Simulation summary

With r2SCAN+U+rVV10, we obtain for Mo2Cs3Cl9 (space group No. 194) an energy of formation of -1.8 eV per atom. With HSE06, we obtain for Tl3HoSe3 (space group P21/m) (remark: 4f levels left out) a calculated band gap of 1.2 eV. With r2SCAN+rVV10, we obtain for MgP2 (space group No. 33) a bulk modulus of 60 GPa. Calculations on Mg3CdSe4 (space group Pmn21) with r2SCAN yield an electronic permittivity by r2SCAN of 4.65. Calculations on YAsO3 (space group No. 11) with G₀W₀@r2SCAN yield a calculated excess of the least direct gap over the band gap by G0W0, before the exciton of 0.09 eV. Calculations on Sr2Ga2GeO7 (space group P-421m) with r2SCAN+rVV10 yield a net moment of 0.0 μB per atom. With r2SCAN, we obtain for In4CdP4Se (space group No. 160) a shear modulus of 30 GPa and a Young's modulus of 77 GPa. Calculations on Cu2MnGeSe4 (space group I-42m) with r2SCAN yield a net moment of 0.0 μB per atom. Calculations on MnPSe3 (space group C2/m) with r2SCAN+rVV10 yield a volume of 24 Å³ per atom. Calculations on Hf15ReO32 (space group P1) with r2SCAN yield a density of 10.45 g/cm³, an energy above competing phases of 52 meV/atom and a cohesive energy of 7.65 eV/atom. With r2SCAN, we obtain for the PdBaGe3(110) surface (space group No. 107) a work function of 3.6 eV. With r2SCAN, we obtain for Ti5N4 (space group No. 12) an energy of formation of -1.8 eV per atom. With HSE06, we obtain for Na6Si2Se7 (space group C2/c) a calculated least direct gap of 3.29 eV and a calculated band gap with spin-orbit coupling of 3.23 eV. Calculations on the (112) surface of Tb4Ru3Cu (space group P4/mmm) with the study of adsorption in HSE06+D4 (starting from r2SCAN's structures) yield an adsorption energy of H by HSE06+D4 of -1.25 eV, an adsorption energy of CH3 by HSE06+D4 of -0.50 eV and an adsorption energy of H less that of CH3 by HSE06+D4 of -0.75 eV. With r2SCAN, we obtain for Pt3Nb (space group No. 11) a shear modulus of 107 GPa and a Young's modulus of 284 GPa. Calculations on the Al3InSb4(110) surface (space group No. 215) with r2SCAN+rVV10 yield a surface energy of 0.7 J/m².